DFT results

Compound & System & Method & Remark & Mixing enthalpy ΔH$_{mix}$ with respect to In$_6$Se$_3$Te$_2$S and Ga$_6$Se$_3$Te$_2$S in the same 2D structure [meV/atom] \\
\hline
In$_2$Ga$_4$Se$_3$Te$_2$S & isolated sheet & PET-OMat-S (machine-learned potential) & doubtful: the cell and its end members may not have kept one structure & 6.882 \\
InGa$_5$Se$_3$Te$_2$S & isolated sheet & DFT (PBEsol) & doubtful: the cell and its end members may not have kept one structure & 13.42 \\